First-principles data

We ran r2SCAN on the Cl-O pair (Cl on Rh's site and interstitial O) in Rh (space group Fm-3m) (108-site supercell, 4.24 Å apart, sharing 1 host neighbour, O beside 4 Rh) and found that its minimum O-Rh distance is 1.92 Å.